Computed values

bare Mo(110) vs. methylated amorphous SiO<sub>2</sub> standing in for SiOCH, σ(Si-CH<sub>3</sub>) = 2.8 nm⁻², σ(OH) = 1.4 nm⁻², initial uptake of MoCl5 after the inhibitor butanal (100 Pa; a layer with a one-molecule gap in each cell wherever it stays), p<sub>precursor</sub> = 10 Pa / transition-state theory on rev-vdW-DF2//r2SCAN+rVV10 (no better than guessing on published processes) (remark: this method missed its lab check on sticking probabilities; first steps on ideal surfaces, not a film's selectivity; one patch of a glass that a learned potential made; the limits are for a further step that takes 1 s or no time; the slab may have a lower form; this approach missed its lab check on selectivity; uptake on Mo(110) is rough) / lower limit of log10 of the uptake-rate ratio Mo(110)/SiOCH at 250 °C -1.5 / lower limit of log10 of the uptake-rate ratio Mo(110)/SiOCH at 400 °C -1.1 / lower limit of log10 of the uptake-rate ratio Mo(110)/SiOCH at 550 °C -2.0 / upper limit of log10(R_Mo(110)/R_SiOCH) for uptake at 250 °C 4.2 / upper limit of log10(R_Mo(110)/R_SiOCH) for uptake at 400 °C 4.3 / upper limit of log10(R_Mo(110)/R_SiOCH) for uptake at 550 °C 4.2